Mg2AuSn [P4/mmm], (110) surface, 11.5 Å film | MS-B86bl (remark: doubtful) | DOS near E_F (about ±0.2 eV) 0.407 states/eV per atom